Calculated properties

When an In atom (bonded to 6 O; to 5 O without the defect; 3.96 Å from the defect) at interstitial H (charge +1; as a hydroxyl; nearest metals Ga at 2.4 Å, Zn at 2.6 Å, Ga at 2.6 Å, In at 2.7 Å and In at 2.7 Å) in a-InGaZnO₄ obtained at a quenching rate of 270 K ps⁻¹ is calculated with r²SCAN (remark: not checked against measurements; a learned potential made the glass; without the cell's charged background, about 0.2 eV higher per unit of positive charge; with the core hole its sign may differ), the initial-state In 1s core-level shift (CLS) from the mean In binding energy in the defect-free film is -0.34 eV and the In 1s binding energy shift in the initial-state approximation, relative to the same atom without the defect is -0.41 eV.